With MACE-MPA-0 (machine-learned potential), we obtain for orthorhombic In2B2AsP3 (space group Fmm2, No. 42) (remark: doubtful: it relaxed to a cell whose proportions differ from the given one's by over 8%) a bulk modulus K of 74 GPa.
With DFT-LDA, we obtain for Te substituting for As in zinc-blende AlAs (space group F-43m) (1 in 16) (remark: doubtful) a total magnetic moment per cell of 0.078 μB and a maximum site-projected spin moment of 0.004 μB.
With DFT-LDA, we obtain for the Bi_{Ti} defect in tetragonal Ba2TiRuO6 (barium titanium ruthenium oxide) (space group P4/mmm, No. 123) (substituted fraction x = 1/4) (remark: doubtful: it includes the strain energy of another functional's geometry) a ΔE_sub of 9.7 eV.
Calculations on the (11-20) surface of CuPt-ordered InGaP2 (space group R3m) (4.0 Å film) with DFT (PBEsol) yield an ionisation energy of 4.9 eV.
With SCAN, we obtain for a slab cut parallel to the (001) plane of AlTaO4 (aluminum tantalum oxide) (approximately 10 Å thick, with Se on the outermost O sites) an electron affinity of 4.9 eV.
Calculations on tetragonal C (space group I4_1/amd, No. 141) (at a (001) biaxial strain of -1%) with DFT (PBE) yield a calculated largest gap near E_F of 4.419 eV and a calculated electronic gap between occupied and empty levels of 4.419 eV. In experiments on unstrained C (phase not stated), the band gap is 5.4 eV.
Calculations on the (100) monoclinic W-Mo compound WMo surface (space group C2/m, No. 12) (t_film = 13.3 Å) with MACE-MPA-0 (machine-learned potential) yield a specific surface energy of 3.0 J/m2.
Calculations on the Al_{Cu} defect in tetragonal Ni2Cu2N (nickel copper nitride) (space group P4/mmm, No. 123) (dopant: Al, 8.33%) with DFT (PBEsol) (remark: doubtful) yield a density of states within about 0.4 eV of the Fermi energy of 0.571 states/eV per atom.
Calculations on the (001) surface of rock-salt HfN (space group Fm-3m) (6.8 Å film) with revPBE yield an electron work function of 2.3 eV. In the lab, HfN (Fm-3m) shows a work function of 3.7 eV.
With DFT (PBEsol), we obtain for I substituting for S in MgCo2S4 (space group Fd-3m) (1 in 16) (remark: doubtful) a total magnetic moment per cell of 0.194 μB and a maximum site-projected spin moment of 0.043 μB.
With DFT-LDA, we obtain for the (11-20) trigonal Al2NP surface (space group P3m1, No. 156) (t_film = 7.0 Å) an ionisation energy of 5.4 eV.
Calculations on a (110) slab of tetragonal V2N (vanadium nitride) (space group I4_1/amd, No. 141) (t_film = 5.6 Å) with DFT (PBE) yield a calculated band gap E_g of 0.0 eV.
With DFT (PBE), we obtain for a (0001) slab of quartz (SiO2) (space group P3_121, No. 152) (t_film = 5.5 Å) a mean nearest-neighbour distance of 1.579 Å, a film thickness measured between the outermost atomic centers of 4.657 Å and a shortest interatomic contact of 1.524 Å.
Calculations on the (110) cubic Au-In compound AuIn2 surface (space group Fm-3m, No. 225) (t_film = 4.6 Å) with r2SCAN meta-GGA yield a specific surface energy of 0.6 J/m2.
With PBE0, we obtain for rhombohedral HgZnSe2 (mercury zinc selenide) (space group R3m, No. 160) a calculated largest gap near E_F of 1.518 eV and a calculated electronic gap between occupied and empty levels of 1.518 eV.
Calculations on the Vac_{Pb}^0 defect (5-fold site) in monoclinic Pb3ZrTi2O9 (lead zirconium titanium oxide) (space group Cm, No. 8) (30 atoms/cell) with DFT (PBEsol) yield an average displacement of first-nearest-neighbor atoms away from the defect site of 0.139 Å and a largest host-atom relaxation distance of 0.557 Å.
With r2SCAN meta-GGA, we obtain for the Cu_{Ag} defect (next to 12 Ag) in cubic Li-Ag compound LiAg7 (space group Fm-3m, No. 225) (substituted fraction x = 1/28) a density of states within about 0.4 eV of the Fermi energy of 0.275 states/eV per atom.
With DFT (PBEsol), we obtain for a neutral Na interstitial in NaSn2 (space group C2/m) (24-atom cell) a density of states within about 0.4 eV of the Fermi energy of 0.228 states/eV per atom.
Calculations on the (001) monoclinic SnGeO4 surface (space group P2_1/c, No. 14) (t_film = 4.9 Å) with SevenNet-0 (machine-learned potential) yield a specific surface energy of 1.0 J/m2.
With PBE+D3(BJ), we obtain for a nanosheet of rhombohedral In2Te3 (indium telluride) (space group R-3m, No. 166) (1 monolayer) a density of states within about 0.2 eV of the Fermi energy of 0.387 states/eV per atom.
Calculations on a nanosheet of orthorhombic WMoO6 (tungsten molybdenum oxide) (space group Amm2, No. 38) (1 monolayer) with optB88-vdW (remark: doubtful) yield an electron work function of 8.3 eV.
With HSE06 hybrid DFT, we obtain for triclinic W4CrMoN6 (tungsten chromium molybdenum nitride) (space group P1, No. 1) a calculated band gap E_g of 0.0 eV.
Calculations on the (100) orthorhombic BAl2P2As surface (space group Imm2, No. 44) (t_film = 5.5 Å) with SCAN yield an ionisation energy of 5.6 eV.
With DFT (PBEsol), we obtain for the Vac_{N}^0 defect (next to 3 Sn) in hexagonal Sn3Si3N8 (space group P-6, No. 174) (pure-element reservoirs, 28-atom supercell) (remark: doubtful: the cell's symmetry or starting geometry may have kept it from a lower structure) an energy of formation of 1.4 eV.
With WC, we obtain for BaCdPbO4 (space group I4mm) (remark: doubtful: it includes the strain energy of another functional's geometry) an alloy formation enthalpy from the I4/mmm parent compounds Ba2PbO4 and Cd2PbO4 of 28.48 meV per atom.
With PW91, we obtain for trigonal Pb3Ge2Si (space group P3m1, No. 156) an average volume per atom of 33 Å^3/atom.
Calculations on the N_{i}^0 defect in cubic AlN (aluminum nitride) (space group F-43m, No. 216) (54 atoms/cell) with HSE06@PBE (remark: doubtful) yield a calculated largest gap near E_F of 2.405 eV and a total magnetic moment per cell of 1 μB. When undoped AlN (zincblende, F-43m) is measured, the band gap is 5.4 eV (298 K).
Calculations on rhombohedral CdZnO2 (cadmium zinc oxide) (space group R3m, No. 160) with DFT (PBE) yield a lattice parameter a of 3.427 Å and a length of lattice vector c of 17.23 Å.
Calculations on monoclinic Ta3Al3C5 (tantalum aluminum carbide) (space group Cm, No. 8) with DFT (PBEsol) yield an average nearest-neighbor distance around Al (CN = 3) of 2.130 Å.
With PBE+D3(BJ), we obtain for monoclinic W2Nb2S7Se (space group Pm, No. 6) (remark: doubtful) a density of states within about 0.4 eV of the Fermi energy of 0.446 states/eV per atom.
Calculations on orthorhombic Ga3PAsSb (space group Imm2, No. 44) with MACE-MPA-0 (machine-learned potential) (remark: without LO-TO splitting) yield a highest Γ-point phonon frequency of 321 cm^-1.
Calculations on Zn2NCl (space group P3m1) with PET-OMAD-S+D3(BJ) (machine-learned potential) yield a modulus of rigidity (Hill average) of 15.16 GPa, a Young's modulus E in the Hill approximation of 41.82 GPa, a second-order elastic constant C11 of 138.3 GPa, a second-order elastic constant C12 of 83.24 GPa, a second-order elastic constant C13 of 18.58 GPa and a second-order elastic constant C33 of 68.35 GPa.